{"formula": "O on N's site near the interface of Al2SiO5 on GaN(0001)", "case": "4.1 Å into the GaN from interface 1, the Ga face, (0001), of GaN against Al2SiO5", "xc": "HISS", "remark": "one site in one model; shallow levels aren't counted", "sole stable charge state within the GaN band gap [e]": 1}
{"formula": "Ca on Ga's site with added H near the interface of Si3N4 on the polar faces of GaN", "case": "3.0 Å into the GaN from interface 1, the Ga face, (0001), of GaN against Si3N4", "xc": "DFT-r2SCAN", "remark": "one site in one model; shallow levels aren't counted; its depth differs with its charge", "sole stable charge state within the GaN band gap [e]": 0.00}
{"formula": "Ga_Al defect near the Al2O3-on-GaN(0001) interface", "case": "interface 1, GaN (0001) (Ga face)/amorphous Al2O3, d = 1.7 Å into the Al2O3, site bonded to 5 O atoms", "xc": "TASK", "remark": "one site in one model; shallow levels aren't counted; includes a wider rearrangement of the stack", "sole stable charge state within the GaN band gap [e]": 0.00}